At the r2SCAN+rVV10 level, a two-dimensional (2D) nanosheet of Bi1 Ge1 Sb1 Se4 (R3m) (1 layer) (remark: doubtful: it includes the strain energy of another functional's geometry) shows a ΔHf of -0.23 eV atom⁻¹.